Calculated properties

- rhombohedral Li2 Nb1 O6 Ta1 (R3), Hf(Ta): r²SCAN, against HSE06's band edges depth of the donor charge transition level from the CBM 4.13 eV, acceptor level above the VBM 1.03 eV, min(ET − EV, EC − ET) for the deepest defect level 1.03 eV, defect luminescence band maximum 2.70 eV, classical capture barrier height in the configuration coordinate diagram 1.34 eV